Simulation summary

Crystal, Method, Structural energy difference relative to the P3121 form [meV/atom]
gray selenium (Se), LDA, 0.00